Computed values

r2SCAN with HSE06's shift gives amorphous Sn70Zr30 oxide (remark: a learned potential made the glass) a calculated optical band gap (Tauc) of 3.20 eV and a n (λ = 633 nm) of 2.086. r2SCAN with HSE06's shift gives amorphous Si59Mg30Y6B5 oxide (remark: a learned potential made the glass) a calculated optical band gap (Tauc) of 6.39 eV and a n (λ = 633 nm) of 1.589. r2SCAN with HSE06's shift predicts that glassy (Zr0.64Ti0.36)O2 (remark: a learned potential made the glass) has a calculated optical band gap (Tauc) of 4.32 eV and a n (λ = 633 nm) of 2.266. r2SCAN with HSE06's shift gives amorphous Al73La16Ti11 oxide (remark: a learned potential made the glass) a calculated optical band gap (Tauc) of 4.31 eV and a n (λ = 633 nm) of 1.827. r2SCAN with HSE06's shift gives glassy Se-Ge-Sb (19 at.% Ge and 17 at.% Sb, balance Se) (remark: a learned potential made the glass; this method failed a lab check: Tauc gap, between like materials) a calculated optical band gap (Tauc) of 1.75 eV. r2SCAN with HSE06's shift predicts that amorphous Ge10Sb10Te58Se22 (remark: a learned potential made the glass; this method failed a lab check: Tauc gap, between like materials) has a calculated optical band gap (Tauc) of 0.670 eV. r2SCAN with HSE06's shift gives glassy Zr-Ta-Hf-O (cation ratio Zr:Ta:Hf = 54:27:19) (remark: a learned potential made the glass) a calculated optical band gap (Tauc) of 4.85 eV and a n (λ = 633 nm) of 2.176. r2SCAN with HSE06's shift gives amorphous La38Ti33Zr29 oxide (remark: a learned potential made the glass) a calculated optical band gap (Tauc) of 4.63 eV and a n (λ = 633 nm) of 2.146. r2SCAN with HSE06's shift gives amorphous Hf50Si30La20 oxide (remark: a learned potential made the glass) a calculated optical band gap (Tauc) of 5.90 eV and a n (λ = 633 nm) of 1.910. r2SCAN with HSE06's shift predicts that glassy Ti-Al-Hf-O (cation ratio Ti:Al:Hf = 41:40:19) (remark: a learned potential made the glass) has a calculated optical band gap (Tauc) of 4.25 eV and a n (λ = 633 nm) of 2.051. r2SCAN with HSE06's shift predicts that glassy Se-As-Te (31 at.% As and 31 at.% Te, balance Se) (remark: a learned potential made the glass; this method failed a lab check: Tauc gap, between like materials) has a calculated optical band gap (Tauc) of 0.940 eV. r2SCAN with HSE06's shift gives glassy B19.9Si15.8Al4.9O40.4N19 (remark: a learned potential made the glass) a calculated optical band gap (Tauc) of 4.83 eV and a n (λ = 633 nm) of 1.628.